Calculated properties

- 2H-AlN, complex of substitutional zirconium on the aluminum site and substitutional beryllium on the aluminum site (ZrAl–BeAl), in its lowest form at each charge: DD-r2SCAN (remark: not checked against measurements) relaxation volume (charge +1, Fermi level at the valence band top) 6.9 Å³, relaxation volume (charge +1, Fermi level at the conduction band bottom) 13.9 Å³, slope of the formation energy with tensile biaxial strain in the (001) plane (charge +1, Fermi level at the valence band top) -53 meV/%, slope of the formation energy with tensile strain under uniaxial stress along [100] (charge +1, Fermi level at the valence band top, minimum over orientations) -22 meV/%, slope of the formation energy with tensile strain under uniaxial stress along [100] (charge +1, Fermi level at the valence band top, maximum over orientations) -17 meV/%
- Ca-substituted ZnO in the rocksalt structure (Ca cation-site fraction 16.7%), stress-free, one quasi-random Zn40Ca8O48 cell: DFT (LDA) (remark: the same calculation in r2SCAN+rVV10 missed its lab check) energy relative to the wurtzite phase 125.2 meV per formula unit
- reaction Ru(C6H6)(chd)* → Ru(cyclo[CH2CHCHCHCHCH])(C6H6)* + H* on Ru(10-11), chd: 1,3-cyclohexadiene: harmonic transition-state theory on rev-vdW-DF2 (remark: this method missed its lab check on barriers) log10 of the forward rate constant in s⁻¹ (200 °C) 6.2, log10 of the forward rate constant in s⁻¹ (300 °C) 7.4, log10 of the forward rate constant in s⁻¹ (400 °C) 8.3, log10 of the reaction probability per collision from the gas (300 °C) 0.0
- monoclinic HfO2, complex of substitutional lutetium on the hafnium site and substitutional fluorine on the oxygen site (LuHf–FO), charge 0, on the O site with 3 Hf at 2.04 to 2.14 Å: DFT-r2SCAN (remark: such values missed their lab check) initial-state O 1s binding-energy shift from the perfect crystal (one atom 2.2 Å from the defect's centre) -0.05 eV, initial-state O 1s binding-energy shift from the perfect crystal (mean over 2 atoms 2.3 Å from the defect's centre) -0.26 eV, initial-state O 1s binding-energy shift from the perfect crystal (one atom 2.7 Å from the defect's centre) -0.25 eV, initial-state O 1s binding-energy shift from the perfect crystal (one atom 2.9 Å from the defect's centre) -0.19 eV, initial-state O 1s binding-energy shift from the perfect crystal (one atom 3.1 Å from the defect's centre) 0.08 eV, initial-state O 1s binding-energy shift from the perfect crystal (one atom 3.3 Å from the defect's centre, the lower in value of 2 sorts there) -0.06 eV
- Sr_i in amorphous Si2N2O, mean over cells' lowest sites: HSE06 on r2SCAN geometries (remark: not checked against measurements; a learned potential made the glass; the guest binds to a flaw of the glass in some cells) transition level above valence band (+2/0) 2.38 eV
- nitrogen substituting for silicon with added hydrogen close to the interface between Si3N4 and Si(001), 2.1 Å into the Si from interface 1: DFT-HSE06 (remark: one site in one model; includes a wider rearrangement of the stack; its depth differs with its charge; not checked against measurements) binding energy (positive if bound) relative to a free H atom (charge -1 before and after) 2.82 eV
- O3* dissociation to O2* + O* on CO/Rh(111) with 9.9 CO species/nm², 1.01 nm² cell: harmonic transition-state theory on optB88-vdW//rev-vdW-DF2 (remark: the same calculation in rev-vdW-DF2 missed its lab check on clean surfaces' barriers; it may split as it lands) log10 of the forward rate constant in s⁻¹ (200 °C) 13.0, log10 of the forward rate constant in s⁻¹ (300 °C) 13.1, log10 of the forward rate constant in s⁻¹ (400 °C) 13.1
- clean InP(110), reaction WF6 → WF5* + F* (dissociative adsorption), 1.47 nm² cell: transition-state theory on rev-vdW-DF2//r2SCAN+rVV10 (remark: r2SCAN+rVV10 missed its lab check on barriers) log10 of the rate of crossing the barrier in s⁻¹ (from the gas at 1 Torr, per free site, 100 °C) -3.1, log10 of the rate of crossing the barrier in s⁻¹ (from the gas at 1 Torr, per free site, 200 °C) -2.2, log10 of the rate of crossing the barrier in s⁻¹ (from the gas at 1 Torr, per free site, 300 °C) -1.5, log10 of the rate of crossing the barrier in s⁻¹ (from the gas at 1 Torr, per free site, 400 °C) -1.0, log10 of the rate constant of crossing the barrier in s⁻¹ (from the adsorbed state, 100 °C) 1.6, log10 of the rate constant of crossing the barrier in s⁻¹ (from the adsorbed state, 200 °C) 4.0
- zincblende GaP (F-43m, cubic), substitutional manganese on the gallium site (MnGa), charge 0, spin 2, about C3v symmetry, nucleus: P with 4 Ga at 2.35 to 2.36 Å, 5.95 Å from the atom with the most spin, mean of 6 alike: DD-PBE0 on HSE06 geometries net spin on the atom (in its Voronoi cell) 0.006 electrons
- In-Ga-O in the amorphous phase (In:Ga at. ratio 2:1), In atom (bonded to 6 O at 2.14 to 2.32 Å), defect-free, quenched sample 5: HSE06 on r2SCAN geometries (remark: such values missed their lab check, which had only other elements; a learned potential made the glass; the sign means little, as η is near 1) quadrupole coupling C_Q of ¹¹⁵In 89 MHz
- reaction Cu(cyclo[CH2CH2CHCHCH2CHCHCH])(hfac)* → Cu(hfac)* + cyclo[CH2CH2CHCHCH2CHCHCH]* on Al/Cu-terminated θ-CuAl2(101), hfac: hexafluoroacetylacetonate: r2SCAN+rVV10//rev-vdW-DF2 (remark: the same calculation in rev-vdW-DF2 missed its lab check; a bond is so stretched that an adsorbate may be little more than its pieces) activation barrier from the adsorbed reactant 0.39 eV
- hexagonal GaN, complex of substitutional manganese on the gallium site and substitutional germanium on the gallium site (MnGa–GeGa), net spin 3 μB at charge +2 and 4 μB at charge +1: DFT-r2SCAN (remark: the pair isn't bound at some charges; such barriers missed their lab check, and real ones can be far lower) Marcus capture barrier (electron capture at charge +2) 0.82 eV, classical capture barrier from the configuration-coordinate curves (hole capture at charge +1) 0.02 eV, Marcus capture barrier (hole capture at charge +1) 0.02 eV